The reaction Ca-O + HF → Ca-F + H-O of one molecule with one Ca-O bond in non-crystalline CaMgSi2O6 (at one 2.29 Å bond picked for a low transition state, with the attacked Ca bonded to 7 O, and the leaving O to 1 Si, 1 Mg and 1 Ca at angles of 93° and 143° to the bond, in the product) was studied in r2SCAN+rVV10 (remark: a learned potential made the glass; other bonds change too; the molecule falls apart with no barrier), where its partial charge of the attacked calcium from Bader analysis equals 1.65 e, its Bader effective charge of the departing O atom equals -1.54 e, its Bader charge on the F atom of the molecule equals -0.84 e and its AIM charge on the hydrogen atom being transferred equals 0.69 e.